According to r2SCAN+SOC, hexagonal HfMnB4 (No. 191) has a manganese orbital moment m_orb for S ∥ c of 0.038 Bohr magnetons and a Mn orbital magnetic moment (spin quantization axis along a) of 0.018 Bohr magnetons.